1. Nb16FeCo15Si16 [I-43m, #217]: r²SCAN cell length a 11.21 Å
2. PtPb2 [I4/mcm, #140], Ag(Pb) defect, 1 in every 16 substituted: r²SCAN cell length a 6.980 Å, c lattice constant 5.766 Å, mean dopant-site bond length (CN = 15) 3.371 Å, per-atom volume change ΔV/V0 -1.871 %
3. Fe3Ge2 [C2/m], Os substituting for Fe, 1 in 18: r²SCAN cell length a 8.718 Å, cell length b 5.057 Å, c lattice constant 6.952 Å, mean dopant-site bond length (CN = 11) 2.592 Å, per-atom volume change ΔV/V0 1.422 %
4. LaFeIn5 [P4/mmm, #123], Mg(In) defect (12-fold site), 1 in every 20 substituted: r²SCAN (remark: not the ground state) cell length a 4.711 Å, c lattice constant 7.678 Å, mean dopant-site bond length (CN = 12) 3.311 Å, per-atom volume change ΔV/V0 -0.264 %